Computed values

r²SCAN gives Cu6Au5Ga in Cmmm a number of 3d electrons per copper atom in filled states of 9.8, a normalized first moment of the occupied Cu 3d projected density of states about EF of -2.73 eV, a number of 5d electrons per gold atom in filled states of 9.7, a normalized first moment of the occupied Au 5d projected density of states about EF of -4.98 eV, a number of 4s electrons per gallium atom in filled states of 1.4 and a normalized first moment of the occupied Ga 4s projected density of states about EF of -6.94 eV.

r²SCAN gives Sr2RhIrAl4 in Amm2 a number of 4d electrons per rhodium atom in filled states of 8.7, a normalized first moment of the occupied Rh 4d projected density of states about EF of -2.61 eV, a number of 5d electrons per iridium atom in filled states of 8.4, a normalized first moment of the occupied Ir 5d projected density of states about EF of -2.80 eV, a number of 3p electrons per aluminum atom in filled states of 2.3 and a normalized first moment of the occupied Al 3p projected density of states about EF of -2.78 eV.

r2SCAN+rVV10 predicts that Li₂MgSnBr₆ in #146 has a number of 5s electrons per tin atom in filled states of 2.0, an occupied Sn 5s band centre relative to the VBM of -4.76 eV, a number of 5p electrons per tin atom in filled states of 1.4, a number of 4p electrons per bromine atom in filled states of 5.6 and an occupied Br 4p band centre relative to the VBM of -2.23 eV.

r2SCAN+U predicts that V₂OF₅ in #1 has a number of 3d electrons per vanadium atom in filled states of 2.9, an occupied V 3d band centre relative to the VBM of -3.13 eV, a number of 2p electrons per oxygen atom in filled states of 4.6, an occupied O 2p band centre relative to the VBM of -3.79 eV, a number of 2p electrons per fluorine atom in filled states of 5.6 and an occupied F 2p band centre relative to the VBM of -4.98 eV.

r²SCAN gives ZrTi₂ in #63 a number of 4d electrons per zirconium atom in filled states of 3.3, a normalized first moment of the occupied Zr 4d projected density of states about EF of -1.62 eV, a number of 3d electrons per titanium atom in filled states of 2.9 and a normalized first moment of the occupied Ti 3d projected density of states about EF of -1.35 eV.

r2SCAN+rVV10 gives NH₄TcO₄ in #88 a number of 2p electrons per nitrogen atom in filled states of 4.2, an occupied N 2p band centre relative to the VBM of -6.17 eV, a number of 1s electrons per hydrogen atom in filled states of 0.4, an occupied H 1s band centre relative to the VBM of -6.27 eV, a number of 4d electrons per technetium atom in filled states of 4.2 and an occupied Tc 4d band centre relative to the VBM of -3.88 eV.

r²SCAN gives Mg₅Ag₂In₄ in #55 a number of 4d electrons per silver atom in filled states of 9.8, a normalized first moment of the occupied Ag 4d projected density of states about EF of -5.66 eV, a number of 5s electrons per indium atom in filled states of 1.5, a normalized first moment of the occupied In 5s projected density of states about EF of -5.47 eV, a number of 5p electrons per indium atom in filled states of 2.9 and a normalized first moment of the occupied In 5p projected density of states about EF of -2.97 eV.

r²SCAN predicts that LaHf₂Fe₉ in #166 has a number of 5d electrons per lanthanum atom in filled states of 2.8, a normalized first moment of the occupied La 5d projected density of states about EF of -2.55 eV, a number of 4f electrons per lanthanum atom in filled states of 0.3, a normalized first moment of the occupied La 4f projected density of states about EF of -1.58 eV, a number of 5d electrons per hafnium atom in filled states of 3.1 and a normalized first moment of the occupied Hf 5d projected density of states about EF of -2.32 eV.